First-principles data

Crystal & Case & Theory & Remark & Stable charge with the Fermi level at the VBM of amorphous Si3N4 [e] & Stable charge with the Fermi level at the CBM of amorphous Si3N4 [e] \\
\hline
near-interface V_N in a SiO2/Si3N4 stack & 1.1 Å from interface 1 on the amorphous SiO2 side & HSE & one site in one model; shallow levels aren't counted; the defect moves or rebonds away from this site; probably a metastable form & 1 & -1 \\